rev-vdW-DF2 predicts that SiH<sub>2</sub>Cl on the Co/Si-terminated (100) surface of CoSi has a minimum adsorbate–surface Si–Co distance of 2.24 Å, a shortest Si-Si bond length at the adsorbate/surface interface of 2.73 Å, a minimum adsorbate–surface H–Co distance of 1.59 Å, a minimum adsorbate–surface Cl–Co distance of 2.46 Å, a length of the longest Si-H bond within the adsorbed species of 1.74 Å and a Si–Cl bond distance in the adsorbate of 2.28 Å.
rev-vdW-DF2 gives adsorbed SiH<sub>2</sub>Cl on the silicon-terminated (111) surface of CoSi<sub>2</sub> already bearing 5.4 SiCl per square nanometer (cell cross-section 1.12 nm^2) a minimum adsorbate–surface Si–Co distance of 2.31 Å, a shortest Si-Si bond length at the adsorbate/surface interface of 2.83 Å, a Si–H bond distance in the adsorbate of 1.50 Å and a Si–Cl bond distance in the adsorbate of 2.12 Å.